[r2SCAN with HSE06 band edges] Zr2Cu on β-Ga2O3(001) (remark: this method failed its lab check): n-type Schottky barrier height = -0.13 eV, p-type Schottky barrier height = 4.32 eV
[r2SCAN+rVV10 with HSE06 band edges] Fd-3m TiW(111) [bcc (111)] on I4/mmm Sm2O2Te(103) (remark: this method failed a lab check: a barrier's change between two metals on one substrate; 4f levels left out): n-type Schottky barrier height = 0.47 eV, p-type Schottky barrier height = 1.56 eV
[r2SCAN with HSE06 band edges] ZrCr2/CdS (10-10) (remark: this method failed its lab check): n-type Schottky barrier height = 0.29 eV, p-type Schottky barrier height = 1.87 eV
[r2SCAN with HSE06 band edges] TiSi on Si(001), with segregated C (remark: this method failed its lab check): n-type Schottky barrier height = 0.41 eV, p-type Schottky barrier height = 0.71 eV
[r2SCAN with HSE06 band edges] IrSi/4H-SiC (000-1) (remark: this method failed its lab check): n-type Schottky barrier height = 2.12 eV, p-type Schottky barrier height = 1.02 eV
[r2SCAN+rVV10 with HSE06 band edges] Ni (111)–HfO2 (110) (polar orthorhombic hafnia structure) interface: n-type Schottky barrier height = 2.86 eV [experimental value: Ni on HfO2: Schottky barrier for electrons 3.4 eV (ALD film on (100) Si, internal photoemission)]
[r2SCAN+rVV10 with HSE06 band edges] tetragonal Nb4N5 (100)/monoclinic AlNbO4 (001) stack (remark: this method failed a lab check: a barrier's change between two metals on one substrate): n-type Schottky barrier height = 0.38 eV, p-type Schottky barrier height = 4.74 eV
[r2SCAN with HSE06 band edges] ZrSi2/Si (100), with segregated H (remark: this method failed its lab check): n-type Schottky barrier height = 0.17 eV, p-type Schottky barrier height = 0.95 eV
[r2SCAN with HSE06 band edges] Sc3In on AlGaN2(000-1) (remark: this method failed its lab check): n-type Schottky barrier height = 0.35 eV, p-type Schottky barrier height = 3.83 eV
[r2SCAN+rVV10 with HSE06 band edges] hexagonal NbN (10-10)/cubic Y3Al5O12 (110) stack (remark: this method failed a lab check: a barrier's change between two metals on one substrate): n-type Schottky barrier height = 3.03 eV, p-type Schottky barrier height = 3.22 eV
[r2SCAN with HSE06 band edges] AgZn/4H-SiC (0001) (remark: this method failed its lab check): n-type Schottky barrier height = 1.51 eV, p-type Schottky barrier height = 1.62 eV
[r2SCAN+rVV10 with HSE06 band edges] TiS3 monolayer on a NbC (100) electrode (remark: the sheet didn't stay whole; this method failed a lab check: a barrier's change between two contacts, against spectra): n-type Schottky barrier height = 0.107 eV, p-type Schottky barrier height = 1.008 eV